First-principles data

- aqueous-phase reaction of GeH3-OH with HF and H3O⁺ that breaks the Ge–O bond, 3 further explicit waters, etchant at 1 mol/L, its parts already together, associative path: ωB97M-V/C-PCM//B3LYP-D4 (remark: this method missed its lab check; in ωB97M-V/SMD it lies below a neighboring minimum, so is no barrier from that side) first transition-state free energy with respect to infinitely separated reactants (germanium–fluorine bond formation and hydrogen transfer, 25 °C) 8.4 kJ/mol